Simulation summary

| Compound | Space group | Case | Theory | Remark | Result |
|---|---|---|---|---|---|
| 4H-silicon carbide | - | Ag-on-Si substitution, in its lowest form at each charge | r2SCAN meta-GGA | not checked against measurements | (+1/0) CTL above the VBM 0.20 eV; ∂(ε(+1/0) − E_VBM)/∂P 4 meV/GPa; pressure coefficient of the energy separation from the (+1/0) level up to the CBM -1 meV/GPa |
| rutile magnesium fluoride | - | interstitial Si atom | G0W0@r2SCAN + r2SCAN relaxation energies | a lower state may be missing; the host's gap may be too narrow; not converged with the cell's size; not checked against measurements | (+1/0) CTL above the VBM 8.85 eV; (0/-1) CTL above the VBM 10.23 eV; (-1/-2) CTL above the VBM 10.97 eV |
| cross-layer V_Se–F_Se complex in freestanding single-layer 2H-WSe2 | - | - | r2SCAN+rVV10 | such values missed their lab check | (+1/0) CTL above the VBM 0.60 eV; (+1/0) CTL below the CBM 1.10 eV; (+1/0) charge transition level relative to the vacuum level -4.74 eV; (0/-1) CTL above the VBM 1.52 eV; (0/-1) CTL below the CBM 0.18 eV; (0/-1) charge transition level relative to the vacuum level -3.82 eV |
| h-boron nitride | P63/mmc, hexagonal | Pt-on-B substitution | G0W0@r2SCAN + r2SCAN+rVV10 relaxation energies | spin-orbit coupling matters here, and is left out; less sure for a partly filled d or f shell; an unsure finite-size correction; the host's gap may be too narrow; not converged with the cell's size; not checked against measurements | (-2/-3) CTL above the VBM 5.50 eV |
| substrate-free 1L 2H-MoS2 with one F adatom | - | - | HSE06 hybrid DFT | such values missed their lab check | (+1/0) CTL above the VBM 0.93 eV; (+1/0) CTL below the CBM 1.29 eV; (+1/0) charge transition level relative to the vacuum level -5.44 eV; (0/-1) CTL above the VBM 1.48 eV; (0/-1) CTL below the CBM 0.74 eV; (0/-1) charge transition level relative to the vacuum level -4.89 eV |
| a vacancy of Se beside a vacancy of Se across the layer in free-standing monolayer 1T-PtSe2 | - | - | dielectric-dependent range-separated hybrid r2SCAN | such values missed their lab check | (+1/0) CTL above the VBM 0.72 eV; (+1/0) CTL below the CBM 1.75 eV; (+1/0) charge transition level relative to the vacuum level -5.72 eV; (0/-1) CTL above the VBM 1.66 eV; (0/-1) CTL below the CBM 0.81 eV; (0/-1) charge transition level relative to the vacuum level -4.78 eV |
| wurtzite GaN | P63mc | interstitial Ir, in its lowest form at each charge | r2SCAN meta-GGA | not checked against measurements | (+1/0) CTL above the VBM 1.68 eV; ∂(ε(+1/0) − E_VBM)/∂P 4 meV/GPa; pressure coefficient of the energy separation from the (+1/0) level up to the CBM 32 meV/GPa |
| zinc-blende Si0.5Ge0.5 | F-43m, cubic | interstitial W atom, an ordered alloy, net spin 1 μB at charge +1 and 0 μB at charge 0 | DD-r2SCAN | - | (+1/0) CTL above the VBM 0.27 eV; (+1/0) CTL below the CBM 0.83 eV |
| Al3YN4 | Cm, monoclinic | C-on-Y substitution, an ordered alloy | r2SCAN with HSE06 band edges | the host's gap may be too narrow; this method missed its lab check | (+1/-1) CTL above the VBM 2.90 eV; (+1/-1) CTL below the CBM 0.81 eV |
| cristobalite-like germanium diselenide | I-42d, tetragonal | Mo-on-Ge substitution | r2SCAN+rVV10 with HSE06 band edges | less sure for a partly filled d or f shell; a charge may not be stable | (+2/+1) CTL above the VBM 0.03 eV; (+2/+1) CTL below the CBM 2.35 eV; (0/-1) CTL above the VBM 1.65 eV; (0/-1) CTL below the CBM 0.73 eV; (-1/-2) CTL above the VBM 1.78 eV; (-1/-2) CTL below the CBM 0.60 eV |
| germanium | - | substitutional Ir, net spin 0 μB at charge +1 and 1 μB at charge 0 | HISS | this method missed its lab check | (+1/0) CTL above the VBM 0.38 eV; (+1/0) CTL below the CBM 0.68 eV |
| hexagonal lanthana | - | Al-on-La substitution, net spin 1 μB at charge +1 and 0 μB at charge 0 | DD-r2SCAN | the host itself traps this carrier about as well | (+1/0) CTL above the VBM 1.25 eV; (+1/0) CTL below the CBM 4.78 eV |
| aluminum antimonide | - | interstitial C atom | DD-RSH-CAM | a lower state may be missing; spin-orbit coupling matters here, and is left out; a charge may not be stable; this method missed its lab check | (0/-1) CTL above the VBM 1.02 eV; (0/-1) CTL below the CBM 0.77 eV; (-1/-2) CTL above the VBM 1.18 eV; (-1/-2) CTL below the CBM 0.61 eV |
| ordered Ge0.25Si0.75 | P-4m2, tetragonal | Sr-on-Ge substitution, an ordered alloy | DD-RSH-CAM | a charge may not be stable; this method missed its lab check | (-1/-2) CTL above the VBM 0.76 eV; (-1/-2) CTL below the CBM 0.13 eV |
| Si2CN4 | Aea2 | As on C's site | r2SCAN with HSE06 band edges + a polaron self-interaction correction | the host's gap may be too narrow; this method missed its lab check | (0/-1) CTL above the VBM 2.53 eV; (0/-1) CTL below the CBM 3.24 eV |
| cubic Y2O3 | Ia-3 | interstitial Pt | HSE06 hybrid DFT | a lower state may be missing; spin-orbit coupling matters here, and is left out; less sure for a partly filled d or f shell; the host's gap may be too narrow; this method missed its lab check | (+2/0) CTL above the VBM 2.42 eV; (+2/0) CTL below the CBM 3.23 eV; (0/-2) CTL above the VBM 4.02 eV; (0/-2) CTL below the CBM 1.63 eV |
| ordered GeSe0.75S0.25 | P-1, triclinic | interstitial Cr atom, an ordered alloy | DD-RSH-CAM | a lower state may be missing; less sure for a partly filled d or f shell; a less sure level; this method missed its lab check | (+2/0) CTL above the VBM 0.95 eV; (+2/0) CTL below the CBM 0.46 eV |
| isolated Sn atom dissolved in sp²-bonded a-BN | - | mean over cells' lowest sites | HSE06 on r2SCAN geometries | not checked against measurements; the glass is a bond-switching model; the guest binds to a flaw of the glass in some cells; an electronic state is unsure; this method may prefer other sites | (+2/0) CTL above the VBM 1.79 eV |
| B-Ta2O5 | C2/c | B on Ta's site | DD-RSH-CAM | the carriers may be the host's own; a charge may not be stable | (+4/+3) CTL above the VBM 1.00 eV; (+4/+3) CTL below the CBM 4.66 eV |
| N on O's site in amorphous In-Ga-Zn oxide (In:Ga:Zn = 1:3:2) | - | at an O site originally bonded to Ga at 1.84 Å, Zn at 1.98 Å, Ga at 2.01 Å, Zn at 2.16 Å | HSE06 hybrid DFT | a learned potential made the glass; not checked against measurements, and a related check on crystals missed; one site in one model | (+1/-1) CTL above the VBM 1.80 eV |
| CuAu-I Ga0.5Al0.5As | - | Mg-on-Ga substitution, an ordered alloy | r2SCAN with HSE06 band edges + a hydrogenic model with r2SCAN's band mass | this method missed its lab check | (0/-1) CTL above the VBM 0.04 eV; (0/-1) CTL below the CBM 1.81 eV |
| gallium phosphide | - | interstitial Mg atom | r2SCAN with HSE06 band edges | a lower state may be missing | (+2/0) CTL above the VBM 1.74 eV; (+2/0) CTL below the CBM 0.52 eV |
| indium phosphide | - | interstitial K atom | DD-RSH-CAM + a hydrogenic model with r2SCAN's band mass | a lower state may be missing; this method missed its lab check | (+1/0) CTL above the VBM 1.45 eV; (+1/0) CTL below the CBM 0.00 eV |
| m-zirconium dioxide | - | Se-on-O substitution, in its lowest form at each charge | HSE06 hybrid DFT | not checked against measurements | (+2/0) CTL above the VBM 2.41 eV; ∂(ε(+2/0) − E_VBM)/∂P -18 meV/GPa; pressure coefficient of the energy separation from the (+2/0) level up to the CBM 15 meV/GPa |